compound  space group  method  vibrational free energy F_vib at T = 50 K [meV atom⁻¹]  vibrational free energy F_vib at T = 100 K [meV atom⁻¹]  vibrational free energy F_vib at T = 200 K [meV atom⁻¹]  vibrational free energy F_vib at T = 298 K [meV atom⁻¹]  vibrational free energy F_vib at T = 600 K [meV atom⁻¹]  vibrational free energy F_vib at T = 1000 K [meV atom⁻¹]
tetragonal HfGeO₄  I4₁/a, No. 88  DFT-r2SCAN  77  75  68  54  -22  -177
monoclinic AuRhS₂  C2/c, No. 15  DFT-r2SCAN  42  38  22  -4  -125  -343